* reaction Mo((CH3)3CN)2(N(CH3)2)2* → Mo((CH3)3CN)2(N(CH3)2)* + N(CH3)2* on Mo(110) precovered with 3.4 C2H5 per nm², surface cell area 1.75 nm²: rev-vdW-DF2 (remark: this method missed its lab check on clean surfaces' barriers; the layer rearranges into a higher form than its reference, and a lower one may exist; the barrier may be too high, as the path starts above the reactants' lowest state) activation barrier from the adsorbed reactant 0.49 eV
* the reaction cyclo[CCCH2CH2CCHCH2CH]* → cyclo[CCCH2CH2CCCH2CH]* + H* on Ru(0001): rev-vdW-DF2 (remark: this method missed its lab check) activation barrier from the adsorbed reactant 0.26 eV